Simulation summary

clean Mo(110) single-crystal surface, ordered monolayer of the thiol C11H22S (R-SH → RS* + ½ H2, R = undec-10-enyl)
functional: BEEF-vdW on rev-vdW-DF2 geometries
remark: this kind of calculation missed its lab check
molecular areal density of lowest energy per molecule (candidates 3.58, 4.09 and 4.77): 3.58 molecules/nm²

pristine α-Al2O3(0001), ordered monolayer of the amine C4H11N (R-NH2 → RNH2*, R = butyl)
functional: BEEF-vdW on rev-vdW-DF2 geometries
remark: this kind of calculation missed its lab check
molecular areal density of lowest energy per molecule (candidates 2.56, 3.41 and 5.11): 2.56 molecules/nm²

bare anatase TiO2(101), ordered monolayer of the amine C10H6F17N (R-NH2 → RNH2*, R = 1H,1H,2H,2H-perfluorodecyl)
functional: rev-vdW-DF2
remark: this kind of calculation missed its lab check
molecular areal density of lowest energy per molecule (candidates 2.07, 2.58 and 3.45): 2.07 molecules/nm²

clean monoclinic WO3(001), ordered monolayer of the thiol C10H5F17S (R-SH → RS* + H*, R = 1H,1H,2H,2H-perfluorodecyl, H* on a surface anion)
functional: r²SCAN+rVV10 on rev-vdW-DF2 geometries
remark: this kind of calculation missed its lab check; at one density or more, protons moved, so the layer isn't quite the equation's product
packing density with the lower energy per molecule (1.84 vs. 3.69): 1.84 molecules/nm²